Simulation summary

## GaZrPd2 (Fm-3m)
r2SCAN-L results
formation energy: -0.7 eV per atom